Relaxed structures from a DFT study of Ca on Ga's site next to S on N's site in GaN (P63mc)

They can include metastable forms and reference structures, such as a clean host or a free molecule. Learned potentials proposed many of the starting structures, and made any amorphous part.

A periodic cell (CaGa149N149S), relaxed in DD-r2SCAN (18.4% exact exchange):
300
Lattice="15.8551 0 0 -7.9275 13.7309 0 0 0 15.4707" pbc="T T T"
Ga 6.369 1.837 0
Ga 9.484 1.837 0
Ga 7.926 4.584 -0.002
Ga -3.192 7.344 0
Ga 3.189 7.345 0
Ga 6.346 7.32 -0.001
Ga 9.506 7.32 -0.002
Ga -4.749 10.042 0
Ga 4.746 10.042 0
S -0.001 1.831 1.947
N 3.237 1.83 1.948
N 6.365 1.84 1.946
N 9.487 1.84 1.946
N 12.615 1.83 1.948
N -1.62 4.636 1.948
N 1.617 4.636 1.948
N 4.758 4.579 1.946
N 7.926 4.583 1.944
N 11.095 4.579 1.946
N -3.193 7.34 1.946
N -0.001 7.332 1.944
N 3.19 7.34 1.946
N 6.345 7.321 1.944
N 9.507 7.321 1.944
N -4.754 10.044 1.946
N 4.751 10.044 1.946
N -1.588 10.069 1.943
N 1.585 10.069 1.944
N 7.926 10.066 1.946
N -6.309 12.758 1.948
N -3.165 12.811 1.944
N -0.001 12.817 1.943
N 3.162 12.811 1.944
N 6.306 12.758 1.948
Ga 4.812 0.911 2.582
Ga 7.926 0.913 2.585
Ga 11.04 0.911 2.582
Ga 3.176 3.665 2.582
Ga 6.345 3.667 2.578
Ga 9.507 3.667 2.578
Ga 12.677 3.665 2.582
Ga 4.762 6.409 2.578
Ga 7.926 6.408 2.579
Ga 11.09 6.409 2.578
Ga -1.611 6.46 2.582
Ga 1.609 6.46 2.582
Ga 6.343 9.147 2.578
Ga 9.509 9.147 2.578
Ga -3.17 9.155 2.585
Ga -0.001 9.162 2.575
Ga 3.167 9.155 2.585
Ga -4.725 11.853 2.582
Ga -1.58 11.896 2.575
Ga 1.577 11.896 2.575
Ga 4.723 11.853 2.582
Ga 7.926 11.893 2.582
Ga 1.819 0.78 2.665
Ga 14.033 0.78 2.665
Ga -0.001 3.933 2.665
N 4.765 0.914 4.528
N 7.926 0.913 4.527
N 11.087 0.914 4.528
N 3.168 3.661 4.531
N 6.342 3.662 4.523
N 9.51 3.662 4.523
N 12.684 3.661 4.531
N -1.59 6.418 4.528
N 1.588 6.418 4.528
N 4.756 6.41 4.523
N 7.926 6.408 4.524
N 11.096 6.409 4.523
N -3.17 9.155 4.527
N -0.001 9.158 4.521
N 3.167 9.156 4.527
N 6.34 9.152 4.523
N 9.512 9.152 4.523
N -4.751 11.893 4.528
N -1.584 11.899 4.521
N 1.581 11.899 4.521
N 4.748 11.892 4.528
N 7.926 11.902 4.531
N 1.618 0.896 4.568
N 14.234 0.896 4.568
N -0.001 3.701 4.568
Ga -0.001 1.831 5.131
Ga 3.193 1.837 5.187
Ga 6.348 1.834 5.162
Ga 9.505 1.834 5.162
Ga 12.659 1.837 5.186
Ga -1.604 4.595 5.187
Ga 1.601 4.595 5.187
Ga 4.761 4.581 5.155
Ga 7.926 4.579 5.158
Ga 11.091 4.581 5.155
Ga -3.178 7.328 5.162
Ga -0.001 7.331 5.159
Ga 3.175 7.328 5.161
Ga 6.342 7.323 5.158
Ga 9.51 7.322 5.158
Ga -4.757 10.062 5.162
Ga -1.585 10.071 5.159
Ga 1.582 10.071 5.159
Ga 4.754 10.062 5.162
Ga 7.926 10.063 5.155
Ga -6.337 12.792 5.186
Ga -3.166 12.812 5.159
Ga -0.001 12.813 5.159
Ga 3.163 12.812 5.159
Ga 6.334 12.792 5.186
N -0.002 1.831 7.085
N 3.174 1.832 7.12
N 6.343 1.833 7.102
N 9.509 1.833 7.102
N 12.678 1.832 7.12
N -1.59 4.581 7.12
N 1.587 4.581 7.12
N 4.76 4.58 7.097
N 7.926 4.578 7.101
N 11.092 4.58 7.097
N -3.176 7.325 7.102
N -0.002 7.327 7.099
N 3.173 7.325 7.102
N 6.342 7.323 7.101
N 9.511 7.323 7.101
N -4.759 10.066 7.102
N -1.586 10.07 7.102
N 1.584 10.07 7.102
N 4.756 10.066 7.102
N 7.926 10.064 7.097
N -6.342 12.811 7.12
N -3.169 12.814 7.099
N -0.001 12.815 7.102
N 3.166 12.814 7.099
N 6.339 12.811 7.12
Ga 1.579 0.919 7.743
Ga 4.764 0.911 7.737
Ga 7.926 0.915 7.737
Ga 11.088 0.911 7.737
Ga 14.273 0.919 7.743
Ga -0.001 3.656 7.743
Ga 3.18 3.668 7.737
Ga 6.343 3.663 7.736
Ga 9.51 3.663 7.737
Ga 12.672 3.668 7.737
Ga -1.587 6.418 7.737
Ga 1.584 6.418 7.737
Ga 4.758 6.409 7.737
Ga 7.926 6.408 7.737
Ga 11.095 6.409 7.737
Ga -3.172 9.155 7.737
Ga -0.001 9.157 7.738
Ga 3.169 9.155 7.737
Ga 6.341 9.152 7.737
Ga 9.511 9.152 7.737
Ga -4.749 11.895 7.737
Ga -1.585 11.899 7.738
Ga 1.582 11.899 7.738
Ga 4.746 11.895 7.737
Ga 7.926 11.888 7.737
N 1.578 0.919 9.693
N 4.765 0.91 9.672
N 7.926 0.914 9.677
N 11.087 0.91 9.672
N 14.274 0.919 9.694
N -0.001 3.655 9.693
N 3.18 3.668 9.668
N 6.342 3.663 9.678
N 9.51 3.663 9.678
N 12.672 3.668 9.668
N -1.587 6.419 9.672
N 1.584 6.419 9.673
N 4.757 6.409 9.678
N 7.926 6.408 9.679
N 11.095 6.409 9.678
N -3.171 9.155 9.677
N -0.002 9.156 9.68
N 3.168 9.155 9.677
N 6.341 9.152 9.678
N 9.511 9.152 9.678
N -4.748 11.895 9.672
N -1.585 11.899 9.68
N 1.583 11.899 9.68
N 4.745 11.895 9.672
N 7.926 11.888 9.668
Ga 3.186 1.838 10.289
Ga 6.344 1.832 10.312
Ga 9.508 1.832 10.312
Ga 12.666 1.838 10.289
Ga -1.601 4.588 10.289
Ga 1.598 4.588 10.289
Ga 4.76 4.58 10.317
Ga 7.926 4.578 10.315
Ga 11.092 4.58 10.317
Ga -3.175 7.326 10.312
Ga -0.002 7.326 10.316
Ga 3.172 7.326 10.312
Ga 6.341 7.323 10.315
Ga 9.511 7.323 10.315
Ga -4.757 10.066 10.312
Ga -1.587 10.07 10.314
Ga 1.584 10.07 10.314
Ga 4.754 10.066 10.312
Ga 7.926 10.064 10.317
Ga -6.341 12.798 10.289
Ga -3.17 12.814 10.316
Ga -0.001 12.815 10.314
Ga 3.167 12.814 10.316
Ga 6.338 12.798 10.289
Ga -0.002 1.831 10.366
N 3.213 1.847 12.217
N 12.639 1.847 12.217
N -1.623 4.606 12.217
N 1.62 4.606 12.217
N -6.336 12.77 12.217
N 6.333 12.77 12.217
N 6.351 1.835 12.251
N 9.502 1.836 12.251
N 4.762 4.581 12.26
N 7.926 4.579 12.257
N 11.09 4.581 12.26
N -3.182 7.329 12.251
N -0.002 7.325 12.259
N 3.179 7.33 12.251
N 6.343 7.322 12.257
N 9.51 7.322 12.257
N -4.757 10.058 12.251
N -1.587 10.069 12.256
N 1.584 10.069 12.256
N 4.754 10.058 12.251
N 7.926 10.062 12.26
N -3.171 12.815 12.258
N -0.001 12.816 12.256
N 3.168 12.815 12.259
N -0.001 1.831 12.354
Ga 1.691 0.854 12.832
Ga 14.161 0.854 12.832
Ga -0.002 3.785 12.832
Ga 4.775 0.916 12.895
Ga 7.926 0.915 12.89
Ga 11.077 0.916 12.895
Ga 3.173 3.664 12.886
Ga 6.344 3.663 12.892
Ga 9.508 3.663 12.892
Ga 12.679 3.664 12.886
Ga -1.598 6.425 12.895
Ga 1.595 6.425 12.895
Ga 4.758 6.41 12.892
Ga 7.926 6.408 12.89
Ga 11.094 6.41 12.892
Ga -3.173 9.154 12.89
Ga -0.001 9.156 12.893
Ga 3.17 9.154 12.89
Ga 6.34 9.151 12.892
Ga 9.512 9.151 12.892
Ga -4.749 11.882 12.895
Ga -1.585 11.899 12.893
Ga 1.582 11.899 12.893
Ga 4.746 11.882 12.895
Ga 7.926 11.896 12.886
N 1.882 0.744 14.718
N 13.97 0.744 14.718
N -0.002 4.005 14.718
N 4.829 0.912 14.834
N 7.926 0.912 14.831
N 11.024 0.912 14.834
N 3.166 3.66 14.839
N 6.345 3.667 14.838
N 9.507 3.667 14.838
N 12.686 3.66 14.839
N 4.762 6.409 14.838
N 7.926 6.408 14.834
N 11.09 6.409 14.838
N -1.62 6.473 14.834
N 1.617 6.473 14.834
N 6.343 9.148 14.838
N 9.509 9.147 14.838
N -3.169 9.156 14.831
N -0.001 9.164 14.835
N 3.166 9.156 14.831
N -4.718 11.839 14.834
N 4.715 11.839 14.834
N -1.579 11.895 14.835
N 1.576 11.895 14.835
N 7.926 11.904 14.839
Ca -0.001 1.831 14.897
Ga 3.232 1.807 15.455
Ga 12.62 1.807 15.455
Ga -1.597 4.643 15.455
Ga 1.594 4.643 15.455
Ga 4.755 4.577 15.467
Ga 11.097 4.577 15.467
Ga -0.002 7.332 15.459
Ga -1.587 10.069 15.465
Ga 1.584 10.069 15.465
Ga 7.926 10.069 15.467
Ga -6.292 12.774 15.455
Ga -3.165 12.811 15.459
Ga -0.001 12.816 15.465
Ga 3.162 12.811 15.459
Ga 6.289 12.774 15.455

A periodic cell (CaGa149N149S, charge +1, net moment 1 μB), relaxed in r2SCAN:
300
Lattice="15.919 0 0 -7.9595 13.7863 0 0 0 15.5531" pbc="T T T"
Ga 6.393 1.848 0.003
Ga 12.644 1.838 0.007
Ga 9.518 1.852 0.005
Ga 4.783 4.6 0
Ga 7.961 4.605 0.001
Ga 11.142 4.603 0
Ga -3.2 7.373 0.001
Ga 3.205 7.37 0.003
Ga 6.376 7.35 0.001
Ga 9.548 7.351 0
Ga -4.766 10.087 0.001
Ga 1.589 10.108 -0.001
Ga 4.77 10.075 0.005
Ga 7.965 10.106 0
Ga 6.321 12.789 0.007
Ga -0.004 12.867 -0.001
S -0.005 1.836 1.933
N 3.249 1.84 1.959
N 6.391 1.848 1.954
N 9.528 1.847 1.954
N 12.667 1.838 1.96
N 4.78 4.598 1.956
N 7.961 4.601 1.953
N 11.143 4.597 1.955
N -1.623 4.652 1.957
N 1.625 4.652 1.959
N -3.202 7.369 1.954
N 0.001 7.361 1.954
N 3.204 7.369 1.954
N 6.373 7.352 1.953
N 9.548 7.351 1.953
N -4.771 10.087 1.954
N -1.593 10.11 1.953
N 1.593 10.109 1.953
N 4.772 10.086 1.954
N 7.96 10.109 1.955
N -6.334 12.813 1.957
N 6.332 12.809 1.96
N -3.176 12.865 1.954
N 0 12.869 1.953
N 3.175 12.863 1.955
Ga 4.832 0.915 2.6
Ga 7.957 0.916 2.602
Ga 11.082 0.912 2.606
Ga 3.193 3.682 2.604
Ga 6.373 3.683 2.596
Ga 9.547 3.684 2.596
Ga 12.728 3.686 2.606
Ga 4.784 6.436 2.596
Ga 7.961 6.435 2.596
Ga 11.137 6.437 2.595
Ga -1.615 6.486 2.6
Ga 1.616 6.485 2.6
Ga -3.182 9.193 2.6
Ga -0.001 9.199 2.593
Ga 3.18 9.191 2.602
Ga 6.371 9.184 2.596
Ga 9.551 9.184 2.595
Ga -4.742 11.902 2.6
Ga -1.586 11.944 2.593
Ga 1.581 11.942 2.595
Ga 4.739 11.899 2.606
Ga 7.964 11.938 2.606
Ga 1.824 0.787 2.682
Ga 14.093 0.785 2.688
Ga 0.001 3.944 2.682
N 6.369 3.677 4.547
N 9.55 3.677 4.547
N 4.777 6.436 4.547
N 7.96 6.434 4.547
N 11.142 6.435 4.546
N -3.182 9.192 4.55
N -0.001 9.194 4.545
N 6.367 9.19 4.547
N 9.552 9.19 4.546
N -1.59 11.947 4.545
N 1.588 11.946 4.546
N 1.622 0.902 4.591
N 4.784 0.918 4.553
N 7.959 0.917 4.55
N 11.133 0.917 4.554
N 14.293 0.9 4.594
N 0 3.712 4.591
N 3.183 3.676 4.557
N 12.736 3.675 4.557
N -1.595 6.442 4.552
N 1.595 6.443 4.553
N 3.181 9.192 4.55
N -4.77 11.942 4.552
N 4.768 11.941 4.554
N 7.959 11.95 4.557
Ga 0 1.839 5.164
Ga 3.207 1.845 5.217
Ga 6.374 1.842 5.192
Ga 9.542 1.842 5.193
Ga 12.71 1.846 5.219
Ga -1.608 4.614 5.217
Ga 1.609 4.613 5.217
Ga 4.782 4.6 5.186
Ga 7.959 4.598 5.188
Ga 11.136 4.601 5.186
Ga -3.19 7.358 5.191
Ga 0 7.361 5.189
Ga 3.189 7.357 5.192
Ga 6.37 7.352 5.188
Ga 9.55 7.352 5.187
Ga -4.774 10.103 5.191
Ga -1.591 10.111 5.189
Ga 1.589 10.11 5.189
Ga 4.774 10.1 5.193
Ga 7.96 10.102 5.186
Ga -6.361 12.845 5.217
Ga 6.361 12.842 5.219
Ga -3.178 12.864 5.189
Ga -0.002 12.865 5.189
Ga 3.175 12.862 5.191
N -0.002 1.838 7.125
N 6.369 1.841 7.14
N 9.547 1.841 7.14
N 4.78 4.598 7.135
N 7.959 4.597 7.138
N 11.138 4.599 7.135
N -3.187 7.354 7.14
N -0.001 7.356 7.138
N 3.186 7.353 7.14
N 6.368 7.352 7.138
N 9.55 7.352 7.138
N -4.777 10.107 7.14
N -1.592 10.11 7.139
N 1.59 10.11 7.14
N 4.775 10.106 7.14
N 7.959 10.104 7.135
N -3.182 12.866 7.138
N -0.001 12.867 7.14
N 3.179 12.865 7.139
N 3.187 1.839 7.158
N 12.729 1.839 7.16
N -1.595 4.599 7.158
N 1.593 4.598 7.158
N -6.367 12.864 7.158
N 6.365 12.862 7.16
Ga 1.586 0.922 7.785
Ga 4.784 0.914 7.779
Ga 7.957 0.918 7.779
Ga 11.131 0.914 7.778
Ga 14.33 0.921 7.784
Ga -0.001 3.671 7.785
Ga 3.194 3.683 7.779
Ga 6.369 3.678 7.779
Ga 9.548 3.679 7.778
Ga 12.724 3.684 7.778
Ga -1.593 6.444 7.779
Ga 1.591 6.444 7.779
Ga 4.778 6.435 7.779
Ga 7.959 6.434 7.778
Ga 11.14 6.436 7.778
Ga -3.184 9.191 7.778
Ga -0.002 9.193 7.78
Ga 3.181 9.19 7.779
Ga 6.368 9.187 7.778
Ga 9.551 9.188 7.778
Ga -4.767 11.942 7.779
Ga -1.591 11.946 7.78
Ga 1.587 11.946 7.78
Ga 4.765 11.941 7.778
Ga 7.96 11.935 7.778
N 1.585 0.922 9.748
N 4.783 0.914 9.725
N 7.957 0.917 9.728
N 11.13 0.913 9.724
N 14.329 0.92 9.749
N -0.001 3.669 9.748
N 3.194 3.683 9.721
N 6.368 3.678 9.73
N 9.549 3.678 9.73
N 12.724 3.684 9.72
N -1.593 6.444 9.725
N 1.591 6.443 9.725
N 4.777 6.434 9.73
N 7.959 6.434 9.73
N 11.141 6.435 9.729
N -3.183 9.192 9.728
N -0.001 9.192 9.731
N 3.181 9.19 9.728
N 6.367 9.189 9.73
N 9.551 9.189 9.729
N -4.768 11.943 9.725
N -1.592 11.947 9.731
N 1.588 11.946 9.731
N 4.763 11.94 9.724
N 7.96 11.935 9.72
Ga 3.2 1.846 10.344
Ga 12.712 1.848 10.335
Ga -1.607 4.607 10.344
Ga 1.606 4.606 10.344
Ga -6.365 12.849 10.344
Ga 6.364 12.843 10.335
Ga -0.001 1.838 10.411
Ga 6.369 1.84 10.366
Ga 9.543 1.841 10.365
Ga 4.781 4.599 10.371
Ga 7.958 4.597 10.369
Ga 11.136 4.601 10.371
Ga -3.188 7.356 10.367
Ga -0.001 7.356 10.37
Ga 3.186 7.354 10.366
Ga 6.368 7.351 10.369
Ga 9.55 7.352 10.369
Ga -4.775 10.106 10.367
Ga -1.593 10.11 10.369
Ga 1.59 10.109 10.368
Ga 4.773 10.102 10.365
Ga 7.96 10.101 10.371
Ga -3.182 12.866 10.37
Ga -0.003 12.867 10.368
Ga 3.177 12.864 10.367
N 6.374 1.844 12.316
N 9.537 1.844 12.316
N 3.222 1.856 12.284
N 12.682 1.855 12.279
N -1.626 4.622 12.286
N 1.626 4.621 12.284
N 4.782 4.599 12.324
N 7.959 4.598 12.321
N 11.136 4.599 12.325
N -3.192 7.359 12.316
N 0 7.353 12.323
N 3.192 7.357 12.316
N 6.369 7.352 12.321
N 9.549 7.352 12.321
N -4.775 10.1 12.316
N -1.593 10.11 12.32
N 1.59 10.109 12.321
N 4.773 10.095 12.316
N 7.959 10.103 12.325
N -6.362 12.825 12.286
N 6.355 12.814 12.279
N -3.184 12.868 12.323
N -0.002 12.867 12.321
N 3.179 12.865 12.322
N -0.014 1.83 12.426
Ga 1.699 0.859 12.899
Ga 14.208 0.851 12.851
Ga 0.001 3.8 12.899
Ga 4.796 0.919 12.962
Ga 7.955 0.918 12.956
Ga 11.111 0.917 12.953
Ga 3.191 3.681 12.958
Ga 6.371 3.679 12.961
Ga 9.546 3.68 12.96
Ga 12.728 3.683 12.951
Ga 4.779 6.436 12.961
Ga 7.96 6.434 12.959
Ga 11.14 6.438 12.96
Ga -1.603 6.453 12.96
Ga 1.602 6.451 12.962
Ga -3.184 9.191 12.958
Ga -0.002 9.193 12.96
Ga 3.18 9.188 12.956
Ga 6.367 9.185 12.96
Ga 9.553 9.187 12.96
Ga -4.765 11.929 12.96
Ga -1.592 11.946 12.96
Ga 1.584 11.944 12.959
Ga 4.757 11.922 12.953
Ga 7.961 11.939 12.951
N 13.965 0.711 14.777
N 1.872 0.774 14.805
N 0.014 3.992 14.805
N 4.841 0.916 14.912
N 7.961 0.914 14.907
N 11.073 0.908 14.907
N 3.188 3.679 14.918
N 6.375 3.682 14.915
N 9.551 3.682 14.915
N 12.745 3.672 14.917
N 4.784 6.438 14.915
N 7.962 6.435 14.911
N 11.14 6.436 14.914
N -1.618 6.49 14.911
N 1.622 6.492 14.912
N -3.18 9.194 14.908
N -0.001 9.199 14.912
N 3.179 9.195 14.907
N 6.372 9.189 14.915
N 9.551 9.188 14.914
N -4.741 11.899 14.911
N -1.586 11.944 14.912
N 1.581 11.942 14.912
N 4.73 11.894 14.907
N 7.96 11.96 14.917
Ca -0.056 1.806 14.957
Ga 3.246 1.83 15.547
Ga -1.595 4.658 15.546
Ga 1.615 4.654 15.547
Ga 0.002 7.363 15.546
Ga -6.315 12.834 15.546
Ga -3.174 12.865 15.546
Ga -1.593 10.11 15.551
Ga 3.165 12.857 15.551

A periodic cell (CaGa149N149S), relaxed in r2SCAN:
300
Lattice="15.919 0 0 -7.9595 13.7863 0 0 0 15.5531" pbc="T T T"
Ga 6.395 1.844 0.001
Ga 9.523 1.844 0
Ga 7.959 4.602 -0.001
Ga 6.372 7.35 -0.001
Ga 9.545 7.35 -0.001
Ga -3.204 7.374 0.001
Ga 3.202 7.374 0.001
Ga -4.768 10.083 0.001
Ga 4.766 10.083 0.001
S -0.001 1.838 1.952
N 3.25 1.837 1.957
N 6.391 1.847 1.955
N 9.526 1.847 1.955
N 12.667 1.837 1.957
N 4.777 4.597 1.955
N 7.959 4.601 1.954
N 11.14 4.597 1.955
N -1.625 4.654 1.957
N 1.624 4.654 1.957
N -3.205 7.369 1.955
N -0.001 7.362 1.953
N 3.203 7.369 1.955
N 6.371 7.35 1.954
N 9.546 7.35 1.954
N -4.772 10.084 1.955
N -1.594 10.109 1.953
N 1.592 10.109 1.953
N 4.771 10.084 1.955
N 7.959 10.107 1.955
N -6.334 12.81 1.957
N 6.332 12.81 1.957
N -3.177 12.863 1.953
N -0.001 12.869 1.953
N 3.175 12.863 1.953
Ga 4.831 0.914 2.596
Ga 7.959 0.917 2.599
Ga 11.086 0.914 2.596
Ga 3.189 3.68 2.597
Ga 6.371 3.682 2.593
Ga 9.546 3.682 2.593
Ga 12.729 3.68 2.597
Ga 4.782 6.435 2.593
Ga 7.959 6.434 2.594
Ga 11.136 6.435 2.593
Ga -1.617 6.485 2.596
Ga 1.615 6.485 2.596
Ga -3.182 9.192 2.599
Ga -0.001 9.199 2.59
Ga 3.181 9.192 2.599
Ga 6.369 9.184 2.593
Ga 9.548 9.184 2.593
Ga -4.744 11.902 2.596
Ga -1.586 11.944 2.59
Ga 1.584 11.944 2.59
Ga 4.743 11.902 2.596
Ga 7.959 11.941 2.597
Ga 1.825 0.784 2.679
Ga 14.093 0.784 2.679
Ga -0.001 3.946 2.679
N 6.369 3.677 4.546
N 9.549 3.677 4.546
N 4.776 6.435 4.546
N 7.959 6.434 4.547
N 11.141 6.435 4.546
N -0.001 9.194 4.544
N 6.366 9.189 4.546
N 9.551 9.189 4.546
N -1.59 11.947 4.544
N 1.588 11.947 4.544
N 1.625 0.9 4.591
N 4.785 0.917 4.551
N 7.959 0.916 4.551
N 11.132 0.917 4.551
N 14.293 0.9 4.591
N -0.001 3.715 4.591
N 3.182 3.676 4.554
N 12.736 3.676 4.554
N -1.596 6.443 4.551
N 1.594 6.443 4.551
N -3.182 9.192 4.551
N 3.18 9.192 4.551
N -4.77 11.94 4.551
N 4.768 11.94 4.551
N 7.959 11.95 4.554
Ga -0.001 1.838 5.159
Ga 3.207 1.844 5.215
Ga 6.374 1.841 5.19
Ga 9.544 1.841 5.19
Ga 12.711 1.844 5.215
Ga -1.61 4.613 5.215
Ga 1.608 4.613 5.215
Ga 4.781 4.599 5.184
Ga 7.959 4.597 5.187
Ga 11.137 4.599 5.184
Ga -3.19 7.358 5.19
Ga -0.001 7.361 5.187
Ga 3.189 7.358 5.19
Ga 6.368 7.352 5.187
Ga 9.549 7.352 5.187
Ga -4.775 10.103 5.19
Ga -1.591 10.111 5.187
Ga 1.589 10.111 5.187
Ga 4.773 10.103 5.19
Ga 7.959 10.103 5.184
Ga -6.362 12.844 5.215
Ga 6.36 12.844 5.215
Ga -3.178 12.863 5.187
Ga -0.001 12.865 5.187
Ga 3.176 12.863 5.187
N -0.001 1.838 7.121
N 6.369 1.84 7.139
N 9.548 1.84 7.139
N 4.78 4.598 7.134
N 7.959 4.597 7.138
N 11.138 4.598 7.134
N -3.188 7.354 7.139
N -0.001 7.357 7.136
N 3.186 7.354 7.139
N 6.368 7.352 7.138
N 9.55 7.352 7.138
N -4.777 10.107 7.139
N -1.592 10.11 7.139
N 1.591 10.11 7.139
N 4.775 10.107 7.139
N 7.959 10.104 7.134
N -3.181 12.865 7.136
N -0.001 12.867 7.139
N 3.18 12.865 7.136
N 3.188 1.839 7.157
N 12.73 1.839 7.157
N -1.596 4.599 7.157
N 1.594 4.599 7.157
N -6.367 12.863 7.157
N 6.365 12.863 7.157
Ga 1.586 0.922 7.785
Ga 4.784 0.914 7.779
Ga 7.959 0.918 7.779
Ga 11.134 0.914 7.779
Ga 14.332 0.922 7.785
Ga -0.001 3.67 7.785
Ga 3.193 3.682 7.779
Ga 6.369 3.678 7.779
Ga 9.549 3.678 7.779
Ga 12.724 3.682 7.779
Ga -1.593 6.444 7.779
Ga 1.591 6.444 7.779
Ga 4.777 6.435 7.779
Ga 7.959 6.434 7.779
Ga 11.14 6.435 7.779
Ga -3.184 9.191 7.779
Ga -0.001 9.193 7.78
Ga 3.182 9.191 7.779
Ga 6.367 9.188 7.779
Ga 9.55 9.188 7.779
Ga -4.768 11.943 7.779
Ga -1.591 11.947 7.78
Ga 1.589 11.947 7.78
Ga 4.766 11.943 7.779
Ga 7.959 11.936 7.779
N 1.586 0.922 9.744
N 4.785 0.914 9.723
N 7.959 0.918 9.728
N 11.133 0.914 9.723
N 14.332 0.922 9.744
N -0.001 3.67 9.744
N 3.194 3.683 9.718
N 6.368 3.677 9.729
N 9.549 3.677 9.729
N 12.724 3.683 9.718
N -1.593 6.445 9.723
N 1.591 6.445 9.723
N 4.777 6.434 9.729
N 7.959 6.434 9.73
N 11.141 6.434 9.729
N -3.183 9.192 9.728
N -0.001 9.193 9.73
N 3.182 9.192 9.728
N 6.367 9.189 9.729
N 9.55 9.189 9.729
N -4.767 11.943 9.723
N -1.591 11.947 9.73
N 1.59 11.947 9.73
N 4.765 11.943 9.723
N 7.959 11.936 9.718
Ga 3.199 1.845 10.345
Ga 12.718 1.845 10.345
Ga -1.607 4.606 10.345
Ga 1.605 4.606 10.345
Ga -6.366 12.85 10.345
Ga 6.365 12.85 10.345
Ga -0.001 1.838 10.422
Ga 6.371 1.839 10.368
Ga 9.547 1.839 10.368
Ga 4.78 4.598 10.373
Ga 7.959 4.596 10.37
Ga 11.137 4.598 10.373
Ga -3.187 7.356 10.368
Ga -0.001 7.356 10.372
Ga 3.186 7.356 10.368
Ga 6.367 7.352 10.37
Ga 9.55 7.352 10.37
Ga -4.775 10.106 10.368
Ga -1.592 10.11 10.37
Ga 1.591 10.11 10.37
Ga 4.774 10.106 10.368
Ga 7.959 10.104 10.373
Ga -3.182 12.866 10.372
Ga -0.001 12.867 10.37
Ga 3.18 12.866 10.372
N 6.377 1.843 12.316
N 9.541 1.843 12.316
N 3.226 1.855 12.281
N 12.691 1.855 12.281
N -1.629 4.625 12.281
N 1.627 4.625 12.281
N 4.781 4.599 12.324
N 7.959 4.598 12.321
N 11.136 4.599 12.324
N -3.194 7.359 12.316
N -0.001 7.354 12.323
N 3.192 7.359 12.316
N 6.369 7.352 12.321
N 9.549 7.352 12.321
N -4.776 10.099 12.316
N -1.593 10.11 12.321
N 1.591 10.11 12.321
N 4.774 10.099 12.316
N 7.959 10.103 12.324
N -6.361 12.821 12.281
N 6.359 12.821 12.281
N -3.183 12.867 12.323
N -0.001 12.867 12.321
N 3.182 12.867 12.323
N -0.001 1.838 12.419
Ga 1.699 0.857 12.901
Ga 14.219 0.857 12.901
Ga -0.001 3.801 12.901
Ga 4.795 0.92 12.964
Ga 7.959 0.919 12.959
Ga 11.122 0.92 12.964
Ga 3.187 3.679 12.956
Ga 6.37 3.677 12.962
Ga 9.547 3.677 12.962
Ga 12.731 3.679 12.956
Ga 4.777 6.436 12.962
Ga 7.959 6.434 12.959
Ga 11.14 6.436 12.962
Ga -1.604 6.451 12.964
Ga 1.602 6.451 12.964
Ga -3.185 9.191 12.959
Ga -0.001 9.193 12.962
Ga 3.183 9.191 12.959
Ga 6.366 9.188 12.962
Ga 9.551 9.188 12.962
Ga -4.767 11.93 12.964
Ga -1.591 11.947 12.962
Ga 1.589 11.947 12.962
Ga 4.765 11.93 12.964
Ga 7.959 11.944 12.956
N 1.889 0.747 14.796
N 14.029 0.747 14.796
N -0.001 4.02 14.796
N 4.848 0.916 14.912
N 7.959 0.915 14.909
N 11.069 0.916 14.912
N 3.179 3.674 14.917
N 6.371 3.682 14.916
N 9.546 3.682 14.916
N 12.738 3.674 14.917
N 4.782 6.435 14.916
N 7.959 6.434 14.912
N 11.136 6.435 14.916
N -1.626 6.499 14.912
N 1.625 6.499 14.912
N -3.181 9.193 14.909
N -0.001 9.2 14.913
N 3.18 9.193 14.909
N 6.369 9.185 14.916
N 9.548 9.185 14.916
N -4.737 11.887 14.913
N -1.585 11.944 14.913
N 1.583 11.944 14.913
N 4.735 11.887 14.912
N 7.959 11.953 14.917
Ca -0.001 1.838 14.975
Ga 3.244 1.814 15.538
Ga 12.673 1.814 15.538
Ga -1.602 4.66 15.538
Ga 1.601 4.66 15.538
Ga -0.001 7.361 15.542
Ga -1.593 10.11 15.549
Ga 1.591 10.11 15.549
Ga -6.317 12.826 15.538
Ga 6.315 12.826 15.538
Ga -3.177 12.863 15.542
Ga -0.001 12.868 15.549
Ga 3.175 12.863 15.542
Ga 4.775 4.595 15.551
Ga 11.143 4.595 15.551
Ga 7.959 10.11 15.551
